Calculated properties

At the harmonic transition-state theory on RPBE//rev-vdW-DF2 level, H$_{2}$O* dissociation to OH* + H* on CH$_{2}$CHCH$_{2}$/Rh(211) with 2.8 CH$_{2}$CHCH$_{2}$ species/nm² (slab cell with a surface area of 1.07 nm²) (remark: any barrier to entering the layer is left out) shows a log10 of the probability of reaction per impinging gas molecule at 300 °C, provided the layer does not block it of -9.5.
At the harmonic transition-state theory on rev-vdW-DF2 level, the reaction Ru(MeCp)2* → Ru(cyclo[C(CH2)CHCHCHCH])(MeCp)* + H* on Ru(0001) precovered with 7.5 O per nm² (slab cell with a surface area of 1.59 nm²) (remark: this method missed its lab check on clean surfaces' barriers; the barrier may be too high, as the path starts above the reactants' lowest state; any barrier to entering the layer is left out; may be too fast, as any rise to the separated fragments isn't counted) shows a log10 of the probability of reaction per impinging gas molecule at 300 °C, provided the layer does not block it of -0.1.
According to harmonic transition-state theory on optB88-vdW//rev-vdW-DF2, CH$_{3}$OH* dissociation to CH$_{3}$O* + H* on PF$_{3}$/Mo(110) with 3.6 PF$_{3}$ species/nm² (slab cell with a surface area of 1.12 nm²) (remark: the same calculation in rev-vdW-DF2 missed its lab check on clean surfaces' barriers; any barrier to entering the layer is left out) has a log10 of the probability of reaction per impinging gas molecule at 300 °C, provided the layer does not block it of 0.0.
According to harmonic transition-state theory on RPBE//rev-vdW-DF2, Ir(CH$_{2}$CHCH$_{2}$)$_{3}$* dissociation to Ir(CH$_{2}$CHCH$_{2}$)$_{2}$(CH$_{2}$CCH$_{2}$)* + H* on CH$_{2}$CHCH$_{2}$/Ir(111) with 1.9 CH$_{2}$CHCH$_{2}$ species/nm² (slab cell with a surface area of 1.61 nm²) (remark: any barrier to entering the layer is left out; may be too fast, as any rise to the separated fragments isn't counted) has a log10 of the probability of reaction per impinging gas molecule at 300 °C, provided the layer does not block it of -21.1.